Computed values

Q: What does optB88-vdW give for In4AlN4Sb (R3m)?
A: The computed band gap is 0.00 eV.

Task: estimate the r²SCANh result for Ga2SeS (P3m1) (under uniaxial strain of +1.5% in the [1-100] direction, other dimensions fixed).
Answer: computed band gap 2.18 eV